Relaxed structures from a DFT study of a vacancy of Al next to interstitial H in Al2O3 (C2/m); on the Al site with 4 O at a mean 1.77 Å

They can include metastable forms, forms that only their symmetry keeps from distorting, and reference structures, such as a clean host or a free molecule. Many lattices were held, and may come from another functional. Learned potentials proposed many of the starting structures, and made any amorphous part.

A supercell with the defect (75 Al, 1 H and 114 O atoms, net moment 2 μB), relaxed in HSE06:
190
Lattice="1.3533 11.64 -5.4554 -10.4556 5.82 -5.4297 3.1978 7.275 10.8979" pbc="T T T"
Al -8.433 14.554 -9.279
Al -8.436 17.463 -9.275
O -8.052 11.642 -7.571
O -8.043 14.559 -7.568
O -8.048 17.476 -7.565
Al -5.216 16 -7.056
Al -5.215 13.091 -7.048
O -4.269 11.629 -6.764
O -4.283 14.545 -6.756
Al -2.444 14.551 -6.457
Al -8.345 10.186 -6.435
Al -2.457 11.684 -6.383
Al -8.342 13.1 -6.437
Al -8.345 16.015 -6.431
O -6.511 10.18 -5.797
O -0.618 11.621 -5.827
O -6.508 13.091 -5.807
O -6.51 16.009 -5.809
O -6.503 18.911 -5.811
O -8.499 8.73 -5.061
O -8.497 11.638 -5.08
O -2.59 13.103 -5.053
O -8.495 14.554 -5.072
O -2.589 16.001 -5.086
O -2.599 10.185 -5.035
Al -6.657 5.803 -4.443
Al -6.664 8.723 -4.44
Al -0.761 10.193 -4.444
Al -6.669 11.638 -4.438
Al -0.754 13.113 -4.428
Al -6.662 14.555 -4.44
Al -6.655 17.463 -4.443
Al -6.646 20.364 -4.436
O -4.816 8.716 -4.129
O 1.082 10.189 -4.134
O -4.823 11.638 -4.12
O 1.082 13.099 -4.135
O -4.817 14.557 -4.115
O -4.807 17.464 -4.121
Al -3.893 7.252 -3.827
Al -3.899 10.179 -3.809
Al -3.899 13.096 -3.816
Al -3.874 16.009 -3.823
O -6.962 4.349 -3.308
O -6.964 7.266 -3.307
O -1.06 8.729 -3.325
O -6.954 10.177 -3.304
O -1.056 11.657 -3.312
O -6.961 13.096 -3.309
O -1.04 14.591 -3.296
O -6.964 16.011 -3.307
O -6.962 18.911 -3.301
O -6.984 21.82 -3.309
O -3.484 4.356 -2.129
O -3.482 7.275 -2.128
O -3.487 10.186 -2.109
O -3.486 13.094 -2.117
O -3.468 16.004 -2.117
O -3.466 18.92 -2.121
Al -0.663 5.824 -1.626
Al -6.565 7.27 -1.598
Al -0.659 8.744 -1.618
Al -6.548 10.187 -1.598
Al -0.661 11.67 -1.6
Al -6.563 13.095 -1.599
Al -0.709 14.611 -1.575
Al -6.56 16.016 -1.597
Al -6.548 18.907 -1.595
Al -6.563 21.823 -1.608
O 0.262 4.366 -1.315
O -5.63 5.814 -1.316
O 0.267 7.282 -1.329
O -5.627 8.724 -1.314
O 0.267 10.204 -1.327
O -5.622 11.643 -1.311
O 0.251 13.145 -1.319
O -5.635 14.552 -1.315
O -5.607 17.46 -1.309
O -5.63 20.373 -1.311
O 0.271 16.03 -1.078
Al -3.791 5.817 -1
Al -3.793 8.729 -0.984
Al -3.787 11.645 -0.968
Al 2.102 13.108 -0.991
Al -3.808 14.55 -0.985
Al -3.717 17.469 -0.992
Al -3.781 20.374 -0.99
O -1.96 2.902 -0.36
O -1.958 5.819 -0.387
O -1.953 8.738 -0.37
O -7.833 10.176 -0.35
O -1.955 11.652 -0.354
O -7.854 13.1 -0.361
O -2.003 14.544 -0.354
O -1.928 17.464 -0.213
Al 0.019 17.582 0.046
O -3.941 7.284 0.362
O -3.943 10.187 0.391
O 1.956 11.649 0.361
O -3.957 13.089 0.392
O 2.001 14.544 0.365
O -3.984 15.996 0.38
O -3.964 18.92 0.382
O -3.946 21.83 0.375
Al -2.109 4.355 0.965
Al -2.099 7.312 0.957
Al -2.11 10.191 1.022
Al -8.104 11.647 1.022
Al -2.103 13.107 1.005
Al -2.215 16.021 1.009
O -0.279 16.023 1.093
Al -2.174 18.901 1.054
O -0.285 4.368 1.336
O -0.268 7.284 1.31
O -6.166 8.725 1.339
O -0.266 10.202 1.313
O -6.21 11.639 1.336
O -0.248 13.145 1.324
O -6.195 14.545 1.338
O -6.195 17.464 1.337
O -0.338 18.861 1.274
O -6.181 20.377 1.329
Al 0.662 2.915 1.609
Al 0.658 5.825 1.581
Al -5.22 7.276 1.628
Al 0.665 8.744 1.598
Al -5.258 10.197 1.622
Al 0.66 11.666 1.608
Al -5.266 13.086 1.623
Al 0.715 14.61 1.594
Al -5.273 16.004 1.627
Al -5.255 18.915 1.619
O -2.45 5.837 2.037
O -2.394 8.714 2.143
O -2.399 11.649 2.142
O -2.399 14.566 2.143
O -2.495 17.432 2.199
O -2.45 20.367 2.157
H -2.112 5.912 2.938
O 1.046 2.925 3.318
O 1.128 5.792 3.252
O 1.079 8.727 3.299
O -4.845 10.193 3.326
O 1.05 11.63 3.316
O -4.845 13.095 3.33
O 1.034 14.569 3.313
O -4.862 16.001 3.333
O 1.047 20.354 3.331
O 1.108 17.459 3.405
Al -2.009 14.537 3.848
Al -2.013 8.621 3.865
Al -2.009 11.6 3.851
Al -2.02 17.455 3.866
O -1.095 10.128 4.128
O -6.991 11.642 4.147
O -1.087 13.077 4.137
O -1.06 16.008 4.106
O -1.043 7.193 4.189
O -6.996 14.547 4.151
Al 0.852 4.381 4.447
Al 0.812 7.258 4.395
Al 0.754 13.078 4.44
Al 0.743 10.161 4.458
Al -5.143 11.637 4.468
Al -5.148 14.545 4.467
Al 0.743 15.962 4.514
O -3.328 8.732 5.092
O 2.591 10.19 5.072
O -3.306 11.634 5.094
O 2.588 13.102 5.063
O -3.306 14.553 5.089
O 2.58 16.024 5.058
O 0.576 5.827 5.667
O 0.613 8.724 5.818
O 0.598 11.632 5.812
O -5.296 13.096 5.833
O 0.602 14.545 5.821
Al 2.42 8.726 6.438
Al -3.45 10.159 6.449
Al 2.425 11.632 6.432
Al 2.442 14.542 6.444
O -1.612 10.12 6.794
O -1.618 13.066 6.781
Al -0.69 8.61 7.065
Al -0.695 11.59 7.061
O 2.11 7.276 7.581
O 2.127 10.186 7.58
O 2.128 13.094 7.568
Al 2.53 7.274 9.281
Al 2.531 10.183 9.283
